Calculated properties

PBEsol on HSE06 geometries run on Si, Sn_{Si}–Te_{Si} complex, charge +1, spin 1/2, about C3v symmetry, nucleus: Si with 4 Si at 2.35 to 2.36 Å, 3.62 Å from the atom with the most spin, mean of 6 alike (remark: probably depends on the cell's size; the isotropic part lacks core polarization) finished: Fermi-contact hyperfine coupling a for silicon-29 = -7.74 MHz, ²⁹Si dipolar hyperfine coupling T (A∥ = a_iso + 2T) = -0.34 MHz
r2SCAN on HSE06 geometries run on 4H-SiC (P63mc), Ga on Si's site next to Mg on Si's site, 4H polytype, charge -1, spin 1, on the hexagonal site of Si and the quasi-cubic site of Si, about C1 symmetry, nucleus: Si with 4 C at 1.85 to 1.89 Å, 3.76 Å from the atom with the most spin (remark: the ground state is unsure; the isotropic part lacks core polarization) finished: Fermi-contact hyperfine coupling a for silicon-29 = 13.2 MHz, ²⁹Si dipolar hyperfine coupling T (A∥ = a_iso + 2T) = 0.36 MHz
PBEsol on HSE06 geometries run on β-Si3N4 (P63/m), interstitial Ir, charge 0, spin 1/2, about C1 symmetry, nucleus: Si with 4 N at 1.73 to 1.75 Å, 3.18 Å from the atom with the most spin (remark: the isotropic part lacks core polarization) finished: Fermi-contact hyperfine coupling a for silicon-29 = 1.66 MHz, ²⁹Si dipolar hyperfine coupling T (A∥ = a_iso + 2T) = -0.43 MHz